Calculated properties

Q: What does LAK on r2SCAN geometries give for an O atom (bonded to 1 In and 2 Ga; 3.39 Å from the defect) at interstitial H (charge +1; as a hydroxyl; nearest metals Ga at 2.4 Å, Ga at 2.6 Å, In at 2.7 Å, Ga at 2.8 Å and Ga at 3.0 Å) in amorphous multicomponent oxide with In, Ga and Zn cations in a mole ratio of 2:3:1 (remark: such values missed their lab check; a learned potential made the glass)?
A: The C_Q (e²qQ/h) of ¹⁷O is 4.90 MHz.

Task: estimate the r²SCAN result for interstitial Au in amorphous Ni$_{50}$Ta$_{50}$ (relaxed from the largest voids, mean over sites) (remark: not checked against measurements; a learned potential made the glass; other atoms move most in some hops).
Answer: solution energy at the saddle point of the lowest-barrier hop, relative to bulk Au 2.85 eV

Q: What does r2SCAN on r2SCAN+rVV10 geometries give for the reaction Si-O + CH3OH → Si-OCH3 + H-O of one molecule with one Si-O bond in HfSiO$_4$ glass (at one 1.63 Å bond picked as typical, with the attacked Si bonded to 4 O, and the leaving O to 1 Si and 1 Hf at an angle of 137° to the bond) (remark: not checked against measurements; a learned potential made the glass; other bonds change too; the search is unsure in glasses with a metal)?
A: The relative energy ΔE of the reactant complex (free gas + empty glass = 0) is 0.55 eV.

Q: What does HSE06 give for a platinum substitutional on gallium in zincblende gallium(III) antimonide?
A: The nearest-neighbor Pt-Sb distance (charge state 0) is 2.56 Å, the magnitude of the Pt displacement from its lattice site for defect charge 0 is 0.12 Å, the nearest-neighbor Pt-Sb distance (charge state -1) is 2.55 Å and the magnitude of the Pt displacement from its lattice site for defect charge -1 is 0.06 Å.

Q: What does r2SCAN+rVV10 give for a free-standing (10-10) film of 6 cation layers cut from wurtzite (P63mc) GaN (2×1 cell, bare, doped with 1 Al for Ga per 33 Å² cell, dopants in the outermost cation layer) (remark: not checked against measurements)?
A: The solution energy (taking up wurtzite AlN and giving off wurtzite GaN) is -0.069 eV per Al and the change in vacuum-level offset upon doping (face nearer the dopants minus far face) is -0.10 eV.

Q: What does r2SCAN+rVV10//rev-vdW-DF2 give for the reaction Hf(CH3)2Cp2* → Hf(CH3)2(Cp)* + (Cp)* on Hf/N-terminated HfN(100) (remark: this method puts whole depositions too far uphill; an adsorbed state has a lower form, perhaps behind a barrier)?
A: The surface reaction energy ΔE, each adsorbate in its own cell is -2.05 eV.

Task: estimate the RPBE//rev-vdW-DF2 result for N(CH$_3$)$_2$ adsorbed on aluminum-terminated Al$_3$Ta(110) after deposition of 17.2 at./nm² of aluminum (1.4 nm² cell) (remark: the same calculation in rev-vdW-DF2 missed its lab check on clean surfaces).
Answer: ΔE$_{form}$ with CH$_4$, NH$_3$ and H$_2$ gases as the energy reference 1.77 eV and adsorption energy penalty vs. the clean surface (positive = weaker binding) 0.14 eV

Task: estimate the B2GP-PLYP-D3(BJ)//ωB97X-D3(BJ) result for the gas-phase ion-pair formation e⁻ + Fe(CO)4(NMe3) → Fe(CO)3(NMe3)⁻ + CO⁺ + e⁻ (remark: not checked against measurements; the double hybrid and the other functionals disagree).
Answer: thermodynamic threshold (T = 0 K) 16.74 eV

Task: estimate the PBEsol result for the amorphous phase of Ti$_{72}$Al$_{18}$N$_{10}$ (melt-quenched) (remark: one sample is partly crystalline; a learned potential made the glass).
Answer: density 4.41 g cm⁻³

Task: estimate the r2SCAN+rVV10 result for the etch step (*Si)GeBr3 + Br2(g) → *SiBr + GeBr4(g) (Br2 breaking the last Ge-Si back bond) on Si(111) with a monolayer of H (one on each outermost Si atom) (1.15 nm² cell) (remark: not checked against measurements).
Answer: adsorption energy E$_{ads}$ before reaction (negative = exothermic) -0.39 eV and E$_{rxn}$ (non-interacting products minus non-interacting reactants) -1.96 eV

Q: What does PBEsol ΔSCF on r2SCAN+rVV10 geometries give for a Cl atom (bonded to Al; accepting an H bond from O; one of 2 alike) of intact adsorbed AlCl3 on low quartz SiO$_2$(10$\bar{1}$0) with 7.6 vicinal hydroxyls per nm² (coverage 0.76 per nm²) (remark: not checked against measurements)?
A: The Cl 2p3/2 BE shift (reference: Cl attached to Al in AlCl$_3$ vapor) is -1.39 eV.

Task: estimate the harmonic transition-state theory on RPBE//rev-vdW-DF2 result for the elementary step H$_2$* → 2 H* on the Si-terminated (111) surface of NiSi$_2$ bearing 9.5 preadsorbed Cl per nm² (1.15 nm² cell) (remark: the surface itself rearranges; DFT didn't follow the whole path).
Answer: log10(k$_f$/s⁻¹) at 200 °C -2.9, log10(k$_f$/s⁻¹) at 300 °C -0.7, log10(k$_f$/s⁻¹) at 400 °C 0.9, log10 of the reverse rate coefficient in s⁻¹ per surface site at 300 °C, for unit coverages of the reacting species 3.7 and log10 γ (reaction probability per gas-phase collision with the surface, no blocking by the layer, 300 °C) -13.0

Q: What does r²SCAN give for BAs (space group F-43m) (in tension along [221], other stresses relaxed)?
A: The separation of the boron–arsenic neighbours most extended by the load at 12.5% applied tensile strain is 2.301 Å, the separation of the boron–arsenic neighbours most extended by the load at 15% applied tensile strain is 2.369 Å, the separation of the boron–arsenic neighbours most extended by the load at 17.5% applied tensile strain is 2.457 Å and the separation of the boron–arsenic neighbours most extended by the load at 20% applied tensile strain is 2.586 Å.

Q: What does PBE0-D3(BJ)//ωB97X-D3(BJ) give for the metathesis reaction TaH$_2$(CH$_3$O)$_3$ + AlH$_3$ → TaH$_3$(CH$_3$O)$_2$ + AlH$_2$(CH$_3$O) in the gas phase (remark: not checked against measurements)?
A: The ΔH of reaction at 298 K is 7.9 kJ/mol.

Q: What does r2SCAN + T-matrix and Boltzmann transport give for a gallium substitutional on zinc in zincblende zinc monoselenide (charge +1, no free-carrier scattering, 1e20 defects/cm³) (remark: this method missed its lab check on dopants that give free carriers; the defect's scattering is probably a little low)?
A: The κ$_{lat}$(200 K) is 26.6 W/m·K, the κ$_{lat}$(400 K) is 12.3 W/m·K and the κ$_{lat}$(600 K) is 7.66 W/m·K.

Q: What does r2SCAN+rVV10 give for a gain peak (mostly the bend of OH bonded to Si) in the infrared difference spectrum (after less before, reacting groups only, field normal to the surface, 20 cm-1 line width) of the step O-Si(SiCl3)Cl2* + H2O → O-Si(SiCl3)Cl(OH)* + HCl (earlier: Si2Cl6 binds at O-H and loses Cl as HCl; SiCl3 = trichlorosilyl) on amorphous InGaZnO$_4$ with a surface OH density of 6.9 nm⁻² (1.2 nm² cell) (remark: not checked against measurements; one small patch, and a learned potential made the glass; the product may have lower forms)?
A: The increase in infrared intensity per cell (equivalent single line of the same height) is 41 km/mol.

Q: What does r2SCAN+rVV10 on r2SCAN geometries give for interstitial Mo in amorphous Ge$_2$As$_3$Se$_5$ (charge +4, Fermi level at mid-gap, mean over cells' lowest sites) (remark: not checked against measurements; a learned potential made the glass; charge or spin leaves the guest in some cells; the guest binds to a flaw of the glass in some cells)?
A: The solution energy relative to bulk Mo is 3.16 eV and the solution energy relative to a free Mo atom is -2.83 eV.

Q: What does transition-state theory with Eckart tunneling on PBE0-D3(BJ)//ωB97X-D3(BJ) give for the formation of Rh(CO)$_4$ and HBr from RhH(CO)$_4$ and a free Br atom via gas-phase abstraction (remark: not checked against measurements; in ωB97M-V at 300 °C it's limited by collisions, so only an upper bound; overstated, as the saddle lies below the reactants)?
A: The common logarithm of the high-pressure limiting rate coefficient in cm³ molecule⁻¹ s⁻¹ at 100 °C is -9.5, the common logarithm of the high-pressure limiting rate coefficient in cm³ molecule⁻¹ s⁻¹ at 200 °C is -9.5, the common logarithm of the high-pressure limiting rate coefficient in cm³ molecule⁻¹ s⁻¹ at 300 °C is -9.5 and the common logarithm of the high-pressure limiting rate coefficient in cm³ molecule⁻¹ s⁻¹ at 400 °C is -9.4.

Q: What does r²SCAN give for an O atom (bonded to 2 Ga and 1 Zn at 1.85 to 1.97 Å) in amorphous Ga-Zn oxide (Ga:Zn = 1:1) (defect-free, quenched sample 6) (remark: such values missed their lab check; a learned potential made the glass)?
A: The C_Q (e²qQ/h) of ¹⁷O is 4.52 MHz and the quadrupolar asymmetry is 0.32.

Q: What does harmonic transition-state theory on r2SCAN+rVV10//rev-vdW-DF2 give for Cl loss from Si$_2$Cl$_6$* to give SiCl$_2$SiCl$_3$* and Cl* on the Si-terminated (10$\bar{1}$2) facet of NbSi$_2$ already carrying 5.2 Br adatoms per nm² (1.53 nm² cell) (remark: the same calculation in rev-vdW-DF2 missed its lab check on clean surfaces' barriers; the surface itself rearranges; DFT didn't follow the whole path; may be too fast, as any rise to the separated fragments isn't counted)?
A: The log10(k$_f$/s⁻¹) at 200 °C is 0.6, the log10(k$_f$/s⁻¹) at 300 °C is 2.6 and the log10(k$_f$/s⁻¹) at 400 °C is 4.0.

Task: estimate the DLPNO-CCSD(T)/CBS//B3LYP-D4 plus ωB97M-V/SMD solvation result for the aqueous cleavage of the Si-C bond of SiF3-C2H5 (a cluster model of a low-k film, as made or after a plasma) by HF2⁻ (3 further explicit waters, etchant at 1 mol/L, an alternative to the lowest path found, associative path) (remark: this method missed its lab check).
Answer: ΔG‡(25 °C, largest rise from reactants or any earlier minimum) 127.8 kJ/mol

Q: What does r2SCAN-D4//ωB97X-D3(BJ) give for the gas-phase dissociative electron attachment e⁻ + MnCp(CO)(NCMe) → MnCp(CO)⁻ + MeCN (NCMe: acetonitrile) (remark: not checked against measurements; a ground state's spin is unsure)?
A: The thermodynamic threshold (T = 0 K) is 0.16 eV.

Task: estimate the HSE06 result for tungsten at an interstitial site in wurtzite gallium mononitride (charge +2, spin 1, about Cs symmetry, nucleus: Ga with 3 N at 1.87 to 2.09 Å, 1 W at 2.38 Å and 5 Ga at 2.45 to 2.72 Å, part of the defect, 2.38 Å from the atom with the most spin).
Answer: ⁶⁹Ga nuclear quadrupole coupling eQV_zz/h -67.1 MHz, η$_{EFG}$ 0.62, integrated spin magnetization in the atom's Voronoi volume 0.016 electrons, s-orbital spin population in the atom's PAW sphere -0.027 electrons, atomic p spin population ρ$_p$ (PAW sphere) -0.007 electrons and d contribution to the site's PAW-sphere spin magnetisation 0.013 electrons

Task: estimate the r2SCAN on r2SCAN+rVV10 geometries result for a surface Ag atom (bonded to 9 Ag, and to Zn of the adsorbate; level with the adsorbate-free surface's top heavy atom; one of 3 alike) beside the adsorbed product of the step ZnEt2 → ZnEt* + Et* on bare Ag(111) (coverage 0.87 per nm²) (remark: the product may have lower forms).
Answer: Q$_{Bader}$ of Ag (ground state) -0.08 e, atoms-in-molecules (AIM) charge on Ag with the core vacancy present and its charge counted 0.33 e and peak-to-peak variation of the initial-state silver 3d5/2 shift among like atoms 0.07 eV